Calculated properties

adsorbed (CH3)2NNH2 on the ruthenium (0001) surface already bearing 1.9 methylcyclopentadienyl groups per square nanometer, 1.59 nm² cell
functional: rev-vdW-DF2
shortest N–Ru bond length between adsorbate and surface: 2.21 Å
d_max(C-N) within the adsorbate: 1.48 Å
N–N bond length in the adsorbate: 1.48 Å